Calculated properties

YMoSi (space group P4/nmm, #129) by WC+SOC => calculated band gap E_g 0.0 eV
MgAl (space group R-3m, #166), +1% strain applied along the [1-100] axis by PBEsol => mean lateral strain ε_lat -0.213 %
MnO (manganese(II) oxide) (space group R-3m, #166), ε = +2% along [11-20], all other strain components zero by PET-OMat-S (machine-learned potential) (remark: doubtful) => strain energy E_s 3.181 meV/atom, uniaxial normal stress (compression negative) 4.385 GPa
ordered Ga0.5Al1.5O3 (space group R-3, #148), -1.5% strain applied along the [0001] axis by PBEsol => V/N 9 Å^3/atom
Li2O (lithium oxide) (space group Fm-3m, #225) by r²SCAN+D3(BJ) => average electron effective mass 0.51 m₀
PdPt2Te3 (space group Cmc21, #36), under biaxial strain of -1% in the (001) plane by PBE => V/N 22 Å^3/atom
In2GeHfO7 (space group Cm, #8) by PBE => V/N 15 Å^3/atom
MnRhPdSn (space group F-43m), at 15 GPa by PBE => net magnetic moment μ 1.0 μB per atom
ordered In0.75Ga0.25Se (space group I422, #97), under biaxial strain of +2.4% in the (110) plane by PBEsol => V/N 26 Å^3/atom
PtAg3Sn4 (space group P2/m, #10) by vdW-DF2 => formation energy per atom 0.0 eV per atom
Zn3In2Si3N8 (space group Pm, #6), -1.5% strain applied along the [100] axis by PBEsol => a-axis lattice constant 5.567 Å, cell parameter along the b axis 3.142 Å, c lattice constant 10.50 Å, calculated density 5.628 g cm⁻³, average nearest-neighbour interatomic distance 1.841 Å, shortest center-to-vertex distance in the N coordination polyhedron 1.694 Å
NiZnGa4 (space group C2/m, #12), under biaxial strain of -1.5% in the (001) plane by PBEsol => density of states N(E) averaged over approximately E_F ± 0.2 eV 0.316 states/eV per atom, average in-plane stress (σ_xx + σ_yy)/2 (tensile > 0) -2.343 GPa
Ru6MoSi6 (space group P6/mmm, #191) by PBE => formation energy per atom -0.2 eV per atom
ordered In0.5Al0.5P0.5As0.5 (space group Pmm2, #25), +0.5% strain applied along the [001] axis by PBEsol => lowest ω_opt(Γ) (< 0 if imaginary) 76.27 cm-1
NaSbF4 (space group R-3m) by HSE06@PBE => calculated minimum direct band gap 5.004 eV
MnAu2 (space group I4/mmm, #139) by r2SCAN => net magnetic moment μ 1.4 μB per atom [lab value: saturation moment per atom = 1.16 μB (tetragonal, in a saturating field, field-induced ferromagnetic state, extrapolated to infinite field and 0 K, magnetization)]
ordered Ge0.5Si0.5O2 (space group P321, #150), 25% unlike-species pairs, P321 ordering by rigid-ion Morse (force field) => V/N 18 Å^3/atom
zinc aluminate spinel (space group Fd-3m, #227), under biaxial strain of +1.5% in the (001) plane by PBE => strain energy E_s 3.369 meV/atom, average in-plane stress (σ_xx + σ_yy)/2 (tensile > 0) 3.800 GPa
rock-salt lead telluride, +2% strain applied along the [001] axis by PBE => strain energy E_s 4.158 meV/atom, uniaxial normal stress (compression negative) 1.810 GPa
CuBr (space group F-43m), on the lattice of CuCl by PET-OMat-S (machine-learned potential) => longitudinal sound velocity v_l (polycrystalline) 4.066 km/s, polycrystalline shear wave velocity 0.649 km/s, θ_D from elastic constants 81.84 K [lab value: unstrained CuBr (F-43m): longitudinal speed of sound = 3.33 km/s (single crystal, low temperature, resonant Brillouin scattering), Debye temperature = 207 K (300 K)]
AuAgCu2In2 (space group P-6m2, #187) by PET-OMat-S (machine-learned potential) => lowest ω_opt(Γ) (< 0 if imaginary) -47.85 cm-1
ordered Si0.125Ge0.875 (space group P-43m, #215), under biaxial strain of +0.8% in the (111) plane by GFN1-xTB (tight binding) => lowest ω_opt(Γ) (< 0 if imaginary) 61.54 cm-1
ZrSi5Ge6 (space group C2, #5) by PBEsol (remark: without LO-TO splitting) => top zone-centre optical mode 387 cm-1
TiSiC2 (space group P3m1, #156) by PET-OMat-S (machine-learned potential) => V/N 12 Å^3/atom